Computed values

Q: What does r2SCAN give for the (110) face of ordered Zr₀.₅Ti₀.₅Pd (space group P4/mmm) (6.5 Å thick film)?
A: The electron work function is 3.87 eV.

Q: What does PBEsol give for a (001) film of Ru2Co3 (about 13 Å thick ({110} on the underlying cubic axes))?
A: The electron work function is 4.62 eV.

Q: What does r2SCAN+rVV10+SOC give for the (110) face of HfZrRuRh (space group F-43m) (6.9 Å thick film)?
A: The electron work function is 4.33 eV.

Task: estimate the r2SCAN+D3(BJ)-ATM result for the (101) face of Y₃AgZn₂ (space group P4/mmm) (6.7 Å thick film).
Answer: electron work function 3.40 eV

Q: What does HSE06 give for the (110) surface of Pd4AuSn (space group C2/m) (7.1 Å film)?
A: The electron work function is 4.75 eV.

Task: estimate the WC result for the (010) face of LaYCo₂ (space group Amm2) (6.0 Å thick film).
Answer: electron work function 2.51 eV

Task: estimate the HISS result for the (100) face of Fe₂Ge (space group I4/mmm) (7.6 Å thick film).
Answer: electron work function 3.78 eV

Q: What does r2SCAN give for the (10-10) face of ZrAuIn (space group P-62m) (6.2 Å thick film)?
A: The electron work function is 3.98 eV.

Q: What does PBEsol give for a (010) surface slab of CrIrNi (thickness ≈ 8 Å, indices referred to the ordered cell, W substituted for the outermost Cr)?
A: The electron work function is 5.33 eV.

Task: estimate the r2SCAN result for the (11-20) face of Sc₄Pt₂CuZn (space group R-3m) (11.5 Å thick film).
Answer: electron work function 3.69 eV

Q: What does HSE06 give for a (10-10) film of Ta2Fe3Co (about 12 Å thick (on the ordered crystal's own axes)) (remark: doubtful)?
A: The electron work function is 4.31 eV.

Q: What does HSE03 give for the (010) face of Ag₂H₂F₅ (space group Immm) (9.6 Å thick film) (remark: doubtful)?
A: The electron work function is 7.88 eV.